compound; case; functional; remark; calculated band gap [eV]
ZrSnS2Se2; free-standing 2D crystal; HSE; doubtful: the step to a band edge, which was taken from another method's bands, may not hold here; 0.19